compound  case  method  remark  result
reaction SiH3Cl* → SiH3* + Cl* on Si-terminated CoSi2(111) precovered with 2.7 Me-amd per nm²  1.49 nm² cell, Me-amd: N,N'-dimethylacetamidinate  harmonic transition-state theory on r²SCAN+rVV10//rev-vdW-DF2  the same calculation in rev-vdW-DF2 missed its lab check on clean surfaces' barriers; the layer has a lower arrangement that the search missed; any barrier to entering the layer is left out; the saddle is mainly another motion than the bond's breaking  log10 of the reactive uptake coefficient at 300 °C, excluding site blocking by the layer -6.4
reaction Ir(MeCp)(chd)* → Ir(cyclo[CH2CHCHCHCHCH])(MeCp)* + H* on Ir(111) precovered with 5.6 CO per nm²  1.61 nm² cell, chd: 1,3-cyclohexadiene  harmonic transition-state theory on optB88-vdW//rev-vdW-DF2  the same calculation in rev-vdW-DF2 missed its lab check on clean surfaces' barriers; any barrier to entering the layer is left out; may be too fast, as any rise to the separated fragments isn't counted  log10 of the reactive uptake coefficient at 300 °C, excluding site blocking by the layer 0.0
reaction Ru(CH2CHCHCH2)(PhEt)* → Ru(cyclo[C(CHCH3)CHCHCHCHCH])(CH2CHCHCH2)* + H* on Ru(0001)  PhEt: ethylbenzene  harmonic transition-state theory on optB88-vdW//rev-vdW-DF2  the same calculation in rev-vdW-DF2 missed its lab check on barriers; the barrier may be far too high, as the path may not begin at the reactant's lowest pose  log10 of the reactive sticking probability at 300 °C 0.0
elementary step CH$_{3}$CH$_{2}$OH* → CH$_{3}$CH$_{2}$O* + H* on the Rh(111) surface precovered by 2.5 Me-amd nm⁻²  1.57 nm² cell, Me-amd: N,N'-dimethylacetamidinate  harmonic transition-state theory on rev-vdW-DF2  this method missed its lab check on clean surfaces' barriers; any barrier to entering the layer is left out  log10 of the reactive uptake coefficient at 300 °C, excluding site blocking by the layer -2.0
reaction MoCp2Cl2* → MoCp2Cl* + Cl* on Mo(110) precovered with 1.7 (Cp) per nm²  1.75 nm² cell  harmonic transition-state theory on rev-vdW-DF2  this method missed its lab check on clean surfaces' barriers; the path may rise further; any barrier to entering the layer is left out; only an estimate, as no saddle converged; may be too fast, as any rise to the separated fragments isn't counted; further bonds break past the saddle  log10 of the reactive uptake coefficient at 300 °C, excluding site blocking by the layer 0.0
dissociation of adsorbed Si$_{2}$Cl$_{6}$ into adsorbed SiCl$_{2}$SiCl$_{3}$ and adsorbed Cl on Ni-terminated δ-Ni$_{2}$Si(100), axes ordered b < a < c, at a PF$_{3}$ precoverage of 1.9 nm⁻²  1.05 nm² cell  harmonic transition-state theory on optB88-vdW//rev-vdW-DF2  the same calculation in rev-vdW-DF2 missed its lab check on clean surfaces' barriers; any barrier to entering the layer is left out; may be too fast, as any rise to the separated fragments isn't counted  log10 of the reactive uptake coefficient at 300 °C, excluding site blocking by the layer 0.0
the reaction Al(N(CH3)2)3* → Al(N(CH3)2)2* + N(CH3)2* on Al/Ni-terminated NiAl(110) precovered with 3.0 (EtCp) per nm²  1.64 nm² cell  harmonic transition-state theory on RPBE//rev-vdW-DF2  the layer rearranges into a higher form than its reference, and a lower one may exist; may be too fast, as any rise to the separated fragments isn't counted  log10 of the reactive uptake coefficient at 300 °C, excluding site blocking by the layer -43.9